{"compound": "monoclinic Al7BN8", "space_group": "#8", "system": "point defect Ag_B, ordered alloy", "method": "DFT-r2SCAN", "r_min(Ag–N), charge state q = -1 [Å]": 2.17, "distance of the Ag atom from the lattice site, charge -1 [Å]": 0.14, "r_min(Ag–N), charge state q = -2 [Å]": 2.25, "distance of the Ag atom from the lattice site, charge -2 [Å]": 0.08}